Calculated properties

According to DFT (r2SCAN), YMnFeO$_4$ (C2/m, No. 12) has a magnetic moment per atom of 0.00 μB per atom.
According to DFT (LDA), Na$_2$H(BH$_4$) (Pmc2$_1$, No. 26) has a magnetic moment per atom of 0.00 μB per atom.
At the DFT (r2SCAN) level, CoS (Fm$\bar{3}$m, No. 225) shows a formation energy from the elements of -0.38 eV/atom. In the lab, CoS (P63/mmc) shows a formation enthalpy of -80.8 kJ/mol (298 K).
According to r2SCAN+rVV10, TiVSe$_2$I$_2$ (Imm2, No. 44) has a magnetic moment per atom of 0.50 μB per atom.
According to DFT-PBE, YCoSn (Pnma, No. 62) has a density ρ of 7.20 g/cm³, an energy above the convex hull of competing phases of 14 meV per atom, a cohesive energy E$_c$ of 4.62 eV/atom and a D(E$_F$) of 0.77 per eV per atom.
According to hybrid DFT (HSE06), BaZnOTe (P6$_3$mc, No. 186) has a formation energy from the elements of -1.77 eV/atom.
According to PBE+U, KCrF$_3$ (P3$_1$21, No. 152) has a formation energy from the elements of -2.94 eV/atom.
According to G0W0 from r2SCAN, LiRhTiO4 (Imma) (start: r²SCAN) has a min. E$_g$^dir (G0W0, r2SCAN start) of 2.56 eV and an energy difference between the lowest direct and fundamental quasiparticle gaps (G₀W₀, r²SCAN starting point) of 0.00 eV.